At the RPBE-D3//r²SCAN+rVV10 level, SiMe3(NMe2) adsorbed on α-cristobalite SiO2(101) with 4.9 Si-CH3 per nm² (undissociated, 0.61 molecules/nm²) (remark: not checked against measurements) shows an adsorption energy, defined as E(adsorbate/surface) − E(surface) − E(free adsorbate) of -0.48 eV.
According to ωB97M-V//r²SCAN+rVV10, SiMe2(NMe2)2 adsorbed on β-Si3N4(0001) with 6.0 OH and 6.0 NH per nm² (coverage 0.67 per nm², intact) (remark: not checked against measurements; the surface is metastable, as it has a lower form) has an adsorption energy, defined as E(adsorbate/surface) − E(surface) − E(free adsorbate) of -0.95 eV.
At the rev-vdW-DF2//r²SCAN+rVV10 level, Hf(OMe)4 adsorbed on Si0.5Ge0.5(100)-(2×1), with one H on each dimer atom (undissociated, 0.82 molecules/nm²) (remark: not checked against measurements; one random arrangement of the alloy; counts from the monomer, though the vapour can be largely dimers; at best metastable, as a reacted form is lower in r2SCAN+rVV10) shows an adsorption energy, defined as E(adsorbate/surface) − E(surface) − E(free adsorbate) of -0.44 eV.
At the HSE06-D3//r²SCAN+rVV10 level, the F adatom on H-terminated Si(110), each top Si atom bearing one H (0.80 adsorbates per nm²) (remark: not checked against measurements; a bond of the surface opens) shows an adsorption energy, defined as E(adsorbate/surface) − E(surface) − E(free adsorbate) of -3.22 eV and an adsorption energy relative to ½ F2 of -2.45 eV.
At the r²SCAN+rVV10 level, AlMe3 adsorbed on hydroxylated monoclinic HfO2(-111), with 2.3 terminal OH and 2.3 bridging OH per nm² (undissociated, 0.76 molecules/nm²) (remark: not checked against measurements; counts from the monomer, though the vapour can be largely dimers) shows an adsorption energy, defined as E(adsorbate/surface) − E(surface) − E(free adsorbate) of -2.17 eV.
At the rev-vdW-DF2//r²SCAN+rVV10 level, atomic N adsorbed on fluorinated anatase TiO2(101), with 5.2 terminal F and 5.2 bridging F per nm² (0.86 adsorbates per nm²) (remark: not checked against measurements; a bond of the surface opens) shows an adsorption energy, defined as E(adsorbate/surface) − E(surface) − E(free adsorbate) of -1.42 eV and an adsorption energy relative to ½ N2 of 3.74 eV.
According to r²SCAN+rVV10//rev-vdW-DF2, BHF2 adsorbed on the Ir(211) surface (remark: the same calculation in rev-vdW-DF2 missed its lab check; some starts fell apart, so it may be short-lived) has an energy of adsorption (negative = exothermic) of -0.34 eV and a formation energy w.r.t. HF(g) + BH3(g) + H2(g) of -3.35 eV.
According to RPBE-D3//r²SCAN+rVV10, trimethylaluminum (TMA) adsorbed on clean InP(110) (undissociated, 0.68 molecules/nm²) (remark: the same calculation in r2SCAN+rVV10 missed its lab check; counts from the monomer, though the vapour can be largely dimers) has an adsorption energy, defined as E(adsorbate/surface) − E(surface) − E(free adsorbate) of -1.12 eV.
At the r²SCAN+rVV10 level, Mo(NtBu)2(NMe2)2 adsorbed on bare β-Mo2N(001) (undissociated, 0.69 molecules/nm²) (remark: this method missed its lab check; the surface is metastable, as it has a lower form) shows an adsorption energy, defined as E(adsorbate/surface) − E(surface) − E(free adsorbate) of -5.77 eV.
According to RPBE-D3//r²SCAN+rVV10, HF adsorbate on bixbyite Y2O3(111) bearing 9.3 F per nm² from fluorination (undissociated, 0.52 molecules/nm²) (remark: not checked against measurements; one of several forms of this termination; at best metastable, as a reacted form is lower in r2SCAN+rVV10) has an adsorption energy, defined as E(adsorbate/surface) − E(surface) − E(free adsorbate) of -0.65 eV.
According to HSE06-D3//r²SCAN+rVV10, AlCl3/fluorinated rutile-GeO2(110) (F_t 5.6 nm⁻², F_br 5.6 nm⁻²) (undissociated, 0.93 molecules/nm²) (remark: not checked against measurements; the gap nearly closes, so it's sensitive to the cell and method; depends on the slab's thickness; counts from the monomer, though the vapour can be largely dimers; at best metastable, as a reacted form is lower in r2SCAN+rVV10) has an adsorption energy, defined as E(adsorbate/surface) − E(surface) − E(free adsorbate) of -1.00 eV.
According to RPBE//rev-vdW-DF2, CH3CCH adsorbed on Mo(110) (remark: the same calculation in rev-vdW-DF2 missed its lab check) has an energy of adsorption (negative = exothermic) of -3.09 eV and a ΔEf [CH4(g)/H2(g) reference] of 1.87 eV.